Calculated properties

formula; symmetry; system; theory; remark; energy of the lowest plasmon for the best-conducting or the mean polarisation [eV]
Y3PtTeI2; R3m; wavelength: 633, thickness: 10; r²SCAN, for the best-conducting or the mean polarisation; above a zero of ε1 at 1.97 eV that is too damped to count; 15.40